Formula; Symmetry; System; Theory; Result
Zn6S5Te; No. 146; substitutional chlorine on the sulfur site (Cl_{S}) (site 3 of 3), site fraction 1/20; r²SCAN; "computed largest spacing between adjacent energy levels near the Fermi level 2.259 eV; computed HOMO-LUMO energy gap ΔE_HL 0.000 eV"
Ti4TaRu; C2/m; (110) surface, 11.6 Å film; r2SCAN+SOC; surface energy γ 2.3 J m⁻²